DFT results

With r2SCAN, we obtain for Ni₅PdSbTe₂ (I4mm, #107) a colour CIELAB (L*) of 76, a colour CIELAB (a*) of 5, a colour CIELAB (b*) of 12 and a colour CIELAB (C*) of 13.
Calculations on CsEuP4O12 (P21/c) with r2SCAN yield a net moment of 0.33 μB/atom.